Simulation summary

| compound | system | theory | shortest bond from adsorbate In to surface Pt [Å] |
|---|---|---|---|
| InMe3 adsorbed on bare Pt(111) | coverage 0.94 per nm², reacted: split into InCH3 (on Pt) and 2 × CH3 (on Pt), 2 In-C bonds opened | vdW-DF2 | 2.71 |